Calculated properties

crystal; symmetry; case; method; remark; workfunction [eV]
LaNiCu2; P-1; (001) surface, 6.0 Å film; r²SCAN+rVV10; -; 4.24
In7GaSe5S3; -; Sn substituting for In (site 1 of 7) in a sheet, 1 in 14; r²SCAN+D3(BJ)-ATM; doubtful; 4.47